Computed values

## low-density amorphous InGaZnO4 (5.53 g/cm³), In atom (neighbours O at 2.04, 2.05, 2.05 and 2.16 Å; nearest metal Zn at 3.21 Å; 2.32 Å from the defect) at an O vacancy (charge +2; the missing O was bonded to 3 In and 1 Ga; nearest metals Ga at 2.1 Å, In at 2.3 Å, In at 2.6 Å, In at 2.6 Å and Ga at 3.3 Å)
r²SCAN results
remark: not checked against measurements; a learned potential made the glass; includes a lasting rearrangement of the glass; without the cell's charged background, about 0.2 eV higher per unit of positive charge; with the core hole its sign may differ
initial-state In 1s core-level binding energy shift relative to the In average in the defect-free film: 0.65 eV
initial-state ΔBE(In 1s) vs. the same atom without the defect: 0.79 eV